Calculated properties

1. GaZn5Ca6 in Cmmm, No. 65: vdW-DF calculated band gap 0.00 eV
2. GeTe2 in P41212: SCAN+rVV10 calculated band gap 0.62 eV; vs lab value: GeTe2 (cubic): optical gap 0.7 eV (film, annealed at 200 °C, crystallised, some Te-Te bonds, Tauc plot)
3. Mg4Ca3(101) surface in I4/mmm, No. 139, 11.1 Å slab: TASK calculated band gap 0.00 eV
4. Ni5Pt4Mn(101) surface in P4/m, No. 83, 9.2 Å slab: GGA-PBEsol calculated band gap 0.00 eV
5. SnHfS2Te2 in P2/m, No. 10, sheet, 1 monolayer: LDA+SOC calculated band gap 0.00 eV
6. ordered Mg0.5Zn0.5Te0.125Se0.875 in Pm, No. 6: r²SCAN calculated band gap 2.45 eV
7. Ta4Rh5, (100) film, about 8 Å thick ({110} on the underlying cubic axes), with Cu for the outermost Rh: HSE06 calculated band gap 0.00 eV
8. MoO2, (111) film, ≈8 Å thick, O → S substitution at the outermost O sites: PBEsol+SOC calculated band gap 0.00 eV
9. AgPd2Sb(110) surface in Fm-3m, No. 225, 11.4 Å slab: HSE06 calculated band gap 0.00 eV
10. TaOsSb in F-43m, (110) surface, 10.9 Å film: HSEsol calculated band gap 0.21 eV
11. Pd2Sc3 in P4/mbm, No. 127: HSE06 calculated band gap 0.00 eV
12. antifluorite Mg2C: GW (G0W0@r2SCAN) calculated band gap 1.32 eV
13. Fe2CoNi in R3m, (11-20) surface, 4.9 Å film: LDA calculated band gap 0.00 eV
14. Ba2SiO4 in P21/m, No. 11: GGA-PBEsol calculated band gap 4.64 eV
15. AlSr2GeAs in P21/m, No. 11: LAK calculated band gap 0.43 eV
16. Cs2AgVS4 in Fddd, (010) surface, 7.0 Å film: HISS calculated band gap 2.73 eV
17. In3AlGaPAs4 in C2: HSE12 calculated band gap 1.39 eV
18. Tl2Pd3S2 in R-3m, No. 166: HSE06 calculated band gap 0.00 eV
19. H2P2ZrO6 in P-3, No. 147: r²SCAN calculated band gap 5.06 eV
20. GaNbZr(100) surface in P4/nmm, No. 129, 9.6 Å slab: optB88-vdW calculated band gap 0.00 eV
21. Pt2ZrSr, (110) film, ≈10-Å-thick layer, indices in the ordered crystal's lattice basis: GGA-PBEsol calculated band gap 0.00 eV
22. MgSc2Pd4Sn in R-3m, (11-20) surface, 11.4 Å film: HSE06 calculated band gap 0.00 eV
23. Cu2AgPt(110) surface in P4/mmm, No. 123, 7.9 Å slab: HISS calculated band gap 0.00 eV
24. ordered Mg0.5Hg0.25Zn0.25S in I-42m, No. 121: GGA-PBEsol calculated band gap 1.69 eV